Calculated properties

Calculations on S2Sc2Te [Immm, orthorhombic] with perturbation theory (r²SCAN) yield an electronic contribution to the dielectric constant as entered in AMSET of 8.9.
Calculations on MgSe3Zn2 [Cmc21, orthorhombic] (temperature: 900, bands: hse06, carriers: electrons, doping: 19) with perturbation theory (r²SCAN) yield an electronic contribution to the dielectric constant as entered in AMSET of 5.5.
Calculations on Cu2TiSe3 [C2/m] with perturbation theory (r²SCAN) yield an electronic contribution to the dielectric constant as entered in AMSET of 15.7.
Calculations on Cd2ZnSe3 [Imm2] with perturbation theory (r²SCAN) yield an electronic contribution to the dielectric constant as entered in AMSET of 6.5.
Calculations on HgMgP4Si2 [I-4, tetragonal] with perturbation theory (r²SCAN) yield an electronic contribution to the dielectric constant as entered in AMSET of 9.7.
Calculations on Rb2SnTe4Zn [I-42m, tetragonal] with perturbation theory (r²SCAN) yield an electronic contribution to the dielectric constant as entered in AMSET of 6.7.
Calculations on corundum-type indium oxide with perturbation theory (r²SCAN) yield an electronic contribution to the dielectric constant as entered in AMSET of 4.5.
With perturbation theory (r²SCAN), we obtain for SSiTe [P21/c, monoclinic] an electronic contribution to the dielectric constant as entered in AMSET of 5.7.
With perturbation theory (r²SCAN), we obtain for BeCu2Se4Sn [I-4, tetragonal] an electronic contribution to the dielectric constant as entered in AMSET of 11.0.
With perturbation theory (r²SCAN), we obtain for AsBi3O12W2 [P1, triclinic] an electronic contribution to the dielectric constant as entered in AMSET of 5.3.
With perturbation theory (r²SCAN), we obtain for Ruddlesden-Popper Ba2ZrO4 [I4/mmm] an electronic contribution to the dielectric constant as entered in AMSET of 4.2.
With perturbation theory (r²SCAN), we obtain for AlGeTe3 [P-31m, trigonal] an electronic contribution to the dielectric constant as entered in AMSET of 10.5.
Calculations on InLiTe4Zn2 [I-42m, tetragonal] with perturbation theory (r²SCAN) yield an electronic contribution to the dielectric constant as entered in AMSET of 7.3.
Calculations on Ca5In2Sb6 [Pbam, orthorhombic] with perturbation theory (r²SCAN) yield an electronic contribution to the dielectric constant as entered in AMSET of 12.9.
With perturbation theory (r²SCAN), we obtain for O6Sc2W [P42/mnm, tetragonal] an electronic contribution to the dielectric constant as entered in AMSET of 5.1.
With perturbation theory (r²SCAN), we obtain for Mg2S3Zn [Cmc21, orthorhombic] (temperature: 600, bands: hse06, carriers: holes, doping: 19) an electronic contribution to the dielectric constant as entered in AMSET of 4.2.